First-principles data

When one impact of a neutral 25 eV H atom on rearranged form of amorphous Al2O3 with F (incident along the normal, aimed at a point 0.1 Å from the highest Al atom, on a line that passes 0.84 Å from F 1.3 Å above the top and 0.10 Å from Al at the top, slab at 0 K, depths below the host's highest atom, negative above it) is calculated with r2SCAN molecular dynamics (remark: one trajectory, not a mean; a learned potential made the glass), the kinetic energy of the slab (at 56 fs) is 1.10 eV. When one impact of a neutral 25 eV H atom on WS2 monolayer (at normal incidence onto a 0 K slab, trajectory passing 0.49 Å from S at the top and 1.42 Å from W 1.6 Å lower, depths measured from the host's highest atom, positive downward, negative above) is calculated with r2SCAN molecular dynamics (remark: the pseudopotentials make the closest collision's repulsion too low; one trajectory, not a mean), the kinetic energy of the slab (at 0.1 fs) is 0.00 eV, the kinetic energy of the slab (at 1 fs) is 0.00 eV, the kinetic energy of the slab (at 2 fs) is 0.00 eV, the kinetic energy of the slab (at 2.9 fs) is 0.00 eV, the kinetic energy of the slab (at 4.1 fs) is 0.55 eV and the kinetic energy of the slab (at 5.2 fs) is 1.11 eV. We ran r2SCAN molecular dynamics on one impact of a neutral 50 eV Ar atom on fluorinated monoclinic HfO2 ((-111) face) with 18.3 F per nm², after substitution of 2 F for O at 4.6 per nm² (normal impact, in-plane distance from the aim point 0.85 Å for F (depth 2.1 Å) and 1.61 Å for Hf (depth 2.9 Å), sample at 0 K, depths referenced to the topmost host atom, negative outward) (remark: one trajectory, not a mean) and found that its kinetic energy of the slab (at 0.8 fs) is 0.00 eV, its kinetic energy of the slab (at 5 fs) is 0.00 eV, its kinetic energy of the slab (at 9.2 fs) is 0.00 eV, its kinetic energy of the slab (at 13.4 fs) is 0.00 eV, its kinetic energy of the slab (at 17.6 fs) is 0.02 eV and its kinetic energy of the slab (at 21.9 fs) is 0.57 eV. We ran r2SCAN molecular dynamics on one impact of a neutral 25 eV Ar atom on α-cristobalite SiO2(101) with 4.9 single silanols per nm², after adding 4.9 HCl per nm² (normal incidence, aimed 0.1 Å from the highest Si atom, on a line passing 1.42 Å from Cl 2.3 Å above the top and 0.07 Å from H 0.8 Å above the top, slab at 0 K, depth measured below the host's highest atom, negative above it) (remark: the total energy wasn't well conserved; one trajectory, not a mean) and found that its kinetic energy of the slab (at 484.3 fs) is 2.86 eV. We ran r2SCAN molecular dynamics on one impact of a neutral 5 eV H atom on GaN(0001), with three Cl for every four top Ga atoms (incident along the normal, aimed at a point 0.1 Å from the highest Ga atom, on a line that passes 1.78 Å from Cl 1.8 Å above the top and 1.85 Å from Cl 1.8 Å above the top, slab at 0 K, depths below the host's highest atom, negative above it) (remark: one trajectory, not a mean) and found that its kinetic energy of the slab (at 68.7 fs) is 0.12 eV. When one impact of a neutral 50 eV Ar atom on dimerized Si(100) (2×1) with a single H chemisorbed on every dimer atom (off-normal angle 75°, line of incidence missing H at 1.4 Å above the top by 1.61 Å and H at 1.4 Å above the top by 0.75 Å, substrate at 0 K, z measured downward from the highest host atom, z < 0 above) is calculated with r2SCAN molecular dynamics (remark: one trajectory, not a mean), the kinetic energy of the slab (at 175.3 fs) is 4.46 eV, the kinetic energy of the slab (at 216 fs) is 5.65 eV and the kinetic energy of the slab (at 337.3 fs) is 3.19 eV. When one impact of a neutral 25 eV Kr atom on Mo(110) covered by a half-monolayer O adlayer in threefold hollows, (2×1) periodicity (incident along the normal, on a line that passes 0.97 Å from Mo 0.1 Å below the top and 1.70 Å from Mo at the top, slab at 0 K, depths below the host's highest atom, negative above it) is calculated with r2SCAN molecular dynamics (remark: one trajectory, not a mean), the kinetic energy of the slab (at 54.9 fs) is 13.02 eV, the kinetic energy of the slab (at 87.9 fs) is 9.56 eV, the kinetic energy of the slab (at 114.9 fs) is 6.20 eV, the kinetic energy of the slab (at 141.9 fs) is 4.76 eV, the kinetic energy of the slab (at 189.9 fs) is 9.78 eV and the kinetic energy of the slab (at 213.9 fs) is 11.91 eV. When one impact of a neutral 50 eV Ar atom on rearranged amorphous Si3N4 with F and NH (incident at 75° from the normal, on a line that passes 1.95 Å from F 0.4 Å below the top and 1.99 Å from H 0.7 Å above the top, slab at 0 K, depths below the host's highest atom, negative above it) is calculated with r2SCAN molecular dynamics (remark: one trajectory, not a mean; a learned potential made the glass), the kinetic energy of the slab (at 25.9 fs) is 0.00 eV, the kinetic energy of the slab (at 30.1 fs) is 0.00 eV, the kinetic energy of the slab (at 55.5 fs) is 0.38 eV, the kinetic energy of the slab (at 76.8 fs) is 2.21 eV, the kinetic energy of the slab (at 100.2 fs) is 4.04 eV and the kinetic energy of the slab (at 127.9 fs) is 2.36 eV. We ran r2SCAN molecular dynamics on one impact of a neutral 25 eV F atom on MoS2 monolayer (0° off-normal, 0 K slab, initial line of flight 1.44 and 1.89 Å from two S atoms of the top layer, depth z positive into the slab from the outermost host atom) (remark: one trajectory, not a mean) and found that its kinetic energy of the slab (at 281.6 fs) is 6.12 eV. We ran r2SCAN molecular dynamics on one impact of a neutral 15 eV Ar atom on adsorbate-free TiN(100) (launched straight down at a 0 K slab, toward a spot 0.1 Å from the middle of the widest space between top atoms, on a line 1.40 Å from one top N and 1.58 Å from a second, depths counted down from the highest host atom, negative values lying above it) (remark: one trajectory, not a mean) and found that its kinetic energy of the slab (at 186.8 fs) is 4.24 eV. We ran r2SCAN molecular dynamics on one impact of a neutral 25 eV Xe atom on pristine Cu(111) (0° off normal, aimed 0.1 Å from the uppermost Cu, initial line of flight 0.10 Å from top Cu and 1.36 Å from Cu at depth 2.1 Å, T_sub = 0 K, depth w.r.t. the uppermost host atom (+ below, − above)) (remark: one trajectory, not a mean) and found that its kinetic energy of the slab (at 64.8 fs) is 12.92 eV, its kinetic energy of the slab (at 105 fs) is 11.77 eV, its kinetic energy of the slab (at 236.6 fs) is 4.89 eV, its kinetic energy of the slab (at 356.1 fs) is 5.71 eV, its kinetic energy of the slab (at 430.3 fs) is 6.37 eV and its kinetic energy of the slab (at 538 fs) is 3.79 eV.